DFT results

Within r²SCAN, Ir3LaSi7 (space group R-3c) is found to have a Bader partial charge averaged over La sites of 1.61 e, a Bader partial charge averaged over Ir sites of -1.61 e and a Bader partial charge averaged over Si sites of 0.46 e.
Within r2SCAN+U, TiUF7 (space group P21) is found to have a Bader partial charge averaged over U sites of 2.96 e, a Bader partial charge averaged over Ti sites of 2.25 e and a Bader partial charge averaged over F sites of -0.74 e.
InSc3O (space group Cm) was studied in r²SCAN, where its Bader partial charge averaged over Sc sites equals 1.24 e, its Bader partial charge averaged over In sites equals -2.07 e and its Bader partial charge averaged over O sites equals -1.53 e.
Within r²SCAN, Ni5ZrSi2 (space group Immm) is found to have a Bader partial charge averaged over Zr sites of 1.72 e, a Bader partial charge averaged over Ni sites of -0.44 e and a Bader partial charge averaged over Si sites of 0.23 e.
FeTl3O6 (space group Cmc21) was studied in r²SCAN, where its Bader partial charge averaged over Tl sites equals 1.62 e, its Bader partial charge averaged over Fe sites equals 1.73 e and its Bader partial charge averaged over O sites equals -1.10 e.
Sn4Cu4Tm3 (space group C2/m) was studied in r²SCAN, where its Bader partial charge averaged over Tm sites equals 1.56 e, its Bader partial charge averaged over Cu sites equals -0.38 e and its Bader partial charge averaged over Sn sites equals -0.78 e.
Within r²SCAN, SrGeV2O8 (space group C2/m) is found to have a Bader partial charge averaged over Sr sites of 1.71 e, a Bader partial charge averaged over Ge sites of 2.62 e, a Bader partial charge averaged over V sites of 2.28 e and a Bader partial charge averaged over O sites of -1.11 e.
Within r2SCAN+rVV10, Li2HPO3·H2O (space group P21/c) is found to have a Bader partial charge averaged over Li sites of 0.90 e, a Bader partial charge averaged over H sites of 0.21 e, a Bader partial charge averaged over P sites of 3.68 e and a Bader partial charge averaged over O sites of -1.53 e.
Within r²SCAN, CsMnCrC6N6 (space group F-43m) is found to have a Bader partial charge averaged over Cs sites of 0.93 e, a Bader partial charge averaged over Mn sites of 1.63 e, a Bader partial charge averaged over Cr sites of 1.66 e, a Bader partial charge averaged over C sites of 0.77 e and a Bader partial charge averaged over N sites of -1.47 e.
Within r²SCAN, Ba6Ag3O (space group Cmc21) is found to have a Bader partial charge averaged over Ba sites of 1.07 e, a Bader partial charge averaged over Ag sites of -1.64 e and a Bader partial charge averaged over O sites of -1.49 e.
disilver carbonate (space group C2/c) was studied in r²SCAN, where its Bader partial charge averaged over Ag sites equals 0.69 e, its Bader partial charge averaged over C sites equals 2.36 e and its Bader partial charge averaged over O sites equals -1.25 e.
Within r2SCAN+rVV10, aluminium monotelluride (space group P-3m1) is found to have a Bader partial charge averaged over Te sites of -1.34 e.
Within r²SCAN, WTbO4Br (space group P-1) is found to have a Bader partial charge averaged over Tb sites of 2.26 e, a Bader partial charge averaged over W sites of 3.00 e, a Bader partial charge averaged over O sites of -1.14 e and a Bader partial charge averaged over Br sites of -0.70 e.
Within r²SCAN, Zn5AuRh6 (space group Immm) is found to have a Bader partial charge averaged over Rh sites of -0.35 e, a Bader partial charge averaged over Au sites of -0.33 e and a Bader partial charge averaged over Zn sites of 0.48 e.
Within r2SCAN+U, Cu2YbSr2O4Cl2 (space group I4/mmm) is found to have a Bader partial charge averaged over Sr sites of 1.60 e, a Bader partial charge averaged over Yb sites of 1.98 e, a Bader partial charge averaged over Cu sites of 0.87 e, a Bader partial charge averaged over O sites of -1.32 e and a Bader partial charge averaged over Cl sites of -0.82 e.
CoAsP (space group P21) was studied in r²SCAN, where its Bader partial charge averaged over Co sites equals 0.17 e, its Bader partial charge averaged over As sites equals 0.00 e and its Bader partial charge averaged over P sites equals -0.17 e.
Ba3CoTa2O9 (space group P-3m1) was studied in r2SCAN+U, where its Bader partial charge averaged over Ba sites equals 1.59 e, its Bader partial charge averaged over Co sites equals 1.44 e, its Bader partial charge averaged over Ta sites equals 2.94 e and its Bader partial charge averaged over O sites equals -1.35 e.
In3Au2Ca (space group Pmc21) was studied in r²SCAN, where its Bader partial charge averaged over Ca sites equals 1.42 e, its Bader partial charge averaged over Au sites equals -1.21 e and its Bader partial charge averaged over In sites equals 0.34 e.
Within r²SCAN, Rh3TmC (space group Pm-3m) is found to have a Bader partial charge averaged over Tm sites of 1.67 e, a Bader partial charge averaged over Rh sites of -0.30 e and a Bader partial charge averaged over C sites of -0.78 e.
Nb (space group Fddd) was studied in r²SCAN, where its Bader partial charge averaged over Nb sites equals 0.00 e.
Within r²SCAN, Pd17La7P12 (space group C2/m) is found to have a Bader partial charge averaged over La sites of 1.64 e, a Bader partial charge averaged over Pd sites of -0.27 e and a Bader partial charge averaged over P sites of -0.58 e.
Within r2SCAN+rVV10, VPdRbS4 (space group I4/mcm) is found to have a Bader partial charge averaged over Rb sites of 0.84 e, a Bader partial charge averaged over Pd sites of 0.33 e, a Bader partial charge averaged over V sites of 1.58 e and a Bader partial charge averaged over S sites of -0.69 e.
Within r²SCAN, NpCdRb2O6 (space group Fm-3m) is found to have a Bader partial charge averaged over Rb sites of 0.86 e, a Bader partial charge averaged over Cd sites of 1.40 e, a Bader partial charge averaged over Np sites of 2.90 e and a Bader partial charge averaged over O sites of -1.00 e.
Within r²SCAN, AlMg2Y (space group F-43m) is found to have a Bader partial charge averaged over Y sites of 1.07 e, a Bader partial charge averaged over Mg sites of 0.85 e and a Bader partial charge averaged over Al sites of -2.78 e.